unsupported (111) nanosheet of 5 cation layers taken from the cubic P-43m polymorph of ZrO2, at +1.5% biaxial strain, bare, held to its symmetry | r2SCAN+rVV10 (remark: not checked against measurements; keeps its phase only while its symmetry is held) | specific surface energy (mean of both faces, relative to the equally strained crystal) 1.5 J m⁻² | E_rel (ref. bulk m-phase, P21/c, at zero strain) 537.2 meV per cation | ΔE above the lowest-energy configuration found for the same film 25 meV per cation | absolute vacuum-level difference between the two surfaces 0.08 eV
a free-standing (010) film of 9 cation layers cut from β (C2/m) Ga2O3, indexed on a 12.2 × 3.0 × 5.8 Å cell, bare | r2SCAN+rVV10 (remark: not checked against measurements) | specific surface energy (mean of both faces) 1.9 J m⁻² | energy relative to the bulk β (C2/m) phase 449.2 meV per cation | absolute vacuum-level difference between the two surfaces 0.00 eV
(11-20) slab in vacuum with 10 cation layers cleaved from bulk wurtzite AlN (space group P6_3mc), surface loading of 3 H2O for every 27 Å² of each face | r2SCAN+rVV10 (remark: this method missed its lab check) | specific surface energy (mean of both faces, relative to the crystal and free H2O at 0 K) -2.4 J m⁻² | adsorption energy per H2O relative to the bare film (negative if favorable) -2.870 eV
slab model of the monoclinic Hf0.5Zr0.5O2 (011) surface (P21/c, free-standing, 8 cation layers), alternating Hf/Zr planes, under -3% in-plane biaxial strain, no adsorbates | HSE06 on r2SCAN+rVV10 geometries (remark: not checked against measurements) | specific surface energy (mean of both faces, relative to the equally strained crystal) 1.5 J m⁻² | E_rel (ref. bulk m-phase, P21/c, at zero strain) 494.6 meV per cation | excess energy of the equally strained parent bulk over the zero-strain bulk monoclinic polymorph (P21/c) 76.6 meV per cation | absolute vacuum-level difference between the two surfaces 0.10 eV
a free-standing (100) film of 8 cation layers cut from brookite (Pbca) TiO2, indexed on a 9.2 × 5.4 × 5.1 Å cell, bare | r2SCAN on r2SCAN+rVV10 geometries (remark: not checked against measurements) | specific surface energy (mean of both faces) 1.2 J m⁻² | absolute vacuum-level difference between the two surfaces 0.02 eV
slab model of the monoclinic HfO2 (010) surface (P21/c, free-standing, 6 cation layers), surface loading of 3 H2O for every 26 Å² of each face | LDA on r2SCAN+rVV10 geometries (remark: the same calculation in r2SCAN+rVV10 missed its lab check) | specific surface energy (mean of both faces, relative to the crystal and free H2O at 0 K) -1.1 J m⁻² | adsorption energy per H2O relative to the bare film (negative if favorable) -1.566 eV
Mo3Al (Pm-3n), (211) surface, outer planes as cut: Al2Mo2/Mo2/Mo2/Al2Mo2 at depths of 0.0/0.5/1.5/2.0 Å | optB88-vdW//rev-vdW-DF2 (remark: not checked against measurements) | specific surface energy (at mid-range chemical potentials) 3.0 J m⁻²
aluminum (Fm-3m), (335) surface plane, stepped surface with (111) terraces, unreconstructed | LDA on rescaled PBEsol geometries (remark: not checked against measurements) | specific surface energy 1.1 J m⁻² [observed: Al (Fm-3m): mean surface energy 0.98 J/m² (solid-vapor surface)]
rhodium silicide (Pnma), (201) surface plane, outer planes as cut: Si/Si/Rh/RhSi at depths of 0.0/0.4/0.7/1.0 Å, axes: 5.6 × 3.1 × 6.4 Å | rev-vdW-DF2 (remark: not checked against measurements) | specific surface energy (at mid-range chemical potentials) 2.5 J m⁻² | specific surface energy (Si-poor limit) 2.6 J m⁻² | specific surface energy (Si-rich limit) 2.3 J m⁻²
a free-standing (100) film of 6 cation layers cut from body-centred tetragonal (P42/mnm) GaN, indexed on a 5.5 × 5.5 × 3.2 Å cell, 2×1 cell, with 2 H2O taken up on each face per 35 Å² cell | r2SCAN on r2SCAN+rVV10 geometries (remark: the same calculation in r2SCAN+rVV10 missed its lab check) | specific surface energy (mean of both faces, relative to the crystal and free H2O at 0 K) -0.5 J m⁻² | adsorption energy per H2O relative to the bare film (negative if favorable) -1.981 eV
iridium monosilicide (Pnma), (201) surface plane, outer planes as cut: Ir/Si/Si/Ir at depths of 0.0/0.4/0.7/1.1 Å, axes: 5.6 × 3.3 × 6.3 Å | r2SCAN+rVV10//rev-vdW-DF2 (remark: not checked against measurements) | specific surface energy 2.9 J m⁻²
a free-standing (100) film of 3 cation layers cut from rutile (P42/mnm) SnO2, bare | PBEsol on r2SCAN+rVV10 geometries (remark: not checked against measurements) | specific surface energy (mean of both faces) 1.3 J m⁻² | E − E_bulk(rutile, P42/mnm) 802.1 meV per cation | absolute vacuum-level difference between the two surfaces 0.00 eV
WAl5 intermetallic (P6_322), (10-11) surface plane, outer planes as cut: W/Al/W/Al at depths of 0.0/0.3/0.6/0.9 Å | r2SCAN+rVV10//rev-vdW-DF2 (remark: not checked against measurements) | specific surface energy (at mid-range chemical potentials) 3.2 J m⁻²
a free-standing (0001) film of 8 cation layers cut from α (corundum, R-3c) Al2O3, indexed on a 4.8 × 4.8 × 13.0 Å cell, with 1 HCl taken up on each face per 20 Å² cell | r2SCAN+rVV10 (remark: not checked against measurements) | specific surface energy (mean of both faces, relative to the crystal and free HCl at 0 K) 0.4 J m⁻² | E_rel (refs. bulk R-3c α phase and free HCl, 0 K) 67.9 meV per cation | adsorption energy per HCl relative to the bare film (negative if favorable) -2.080 eV
ruthenium (P6_3/mmc), (0 1 -1 12) facet, stepped surface with (0001) terraces, unreconstructed | r2SCAN+rVV10 on rescaled PBEsol geometries (remark: not checked against measurements) | specific surface energy 3.4 J m⁻²
copper dialuminide (I4/mcm), (101) surface plane, outer planes as cut: Cu/Al/Al/Cu at depths of 0.0/0.3/1.5/1.9 Å, axes: 6.0 × 6.0 × 4.9 Å | r2SCAN+rVV10//rev-vdW-DF2 (remark: not checked against measurements; in this method the crystal is unstable against its neighbouring phases) | specific surface energy (at mid-range chemical potentials) 1.9 J m⁻²